DFT results

With PBE+SOC, we obtain for CsCl-type lithium auride in Pm-3m (remark: without LO-TO splitting) a maximum zone-center phonon frequency (no LO-TO splitting) of 334 cm⁻¹.
With GGA-PBEsol, we obtain for ordered Ga0.75Al0.25P in P3m1 (uniaxial [0001] strain of -2%) (remark: doubtful) a static dielectric constant of 11.9.